[PBEsol] ordered Ba0.5Sr0.5HfO3 (#123): effective mass of electrons = 0.46 m₀
[LDA] cubic hafnium dioxide (#225), at 9 GPa: effective mass of electrons = 0.77 m₀